At the rev-vdW-DF2 level, an ordered monolayer of the amine C6H7N (R-NH2 → RNH2*, R = phenyl) on bare α-Al2O3(0001) (5.11 molecules per nm², 2 per cell) shows a number of adsorbate–surface bonds averaged over the molecules of 1 per molecule and an average distance from the adsorbate's N to the surface Al atoms it is bonded to of 2.06 angstrom.
At the r2SCAN-D4//ωB97X-D3(BJ) level, the gas-phase dissociative electron attachment e⁻ + CoH(chd) → Co(chd)⁻ + H (chd: 1,3-cyclohexadiene) (remark: not checked against measurements; a ground state's spin is unsure) shows a thermochemical threshold E_th(0 K) of 2.61 eV.
At the HSE06//r2SCAN+rVV10 level, the removal of one surface atom as ZnF2(g) on fluorine-terminated wurtzite ZnO(0001) with 5.6 F/nm² in bridging sites, after HF adsorption at 3.7 molecules/nm² (surface unit cell of 1.08 nm²) (remark: not checked against measurements; a rebuilt layer, which a real surface needn't reach; an upper bound; the polar slab has an unscreened field) shows an energy cost of removal at the easiest site found, with any ligands abstracted from the surface of 3.36 eV.
According to r2SCAN, V_O containing one H in amorphous In_1Ga_2Zn_1O_x (E_F at the CBM, chemical potentials referenced to ½O2 and ½H2) (remark: a learned potential made the glass; not checked against measurements) has a SD of E_form over sites (charge state +1) of 0.32 eV.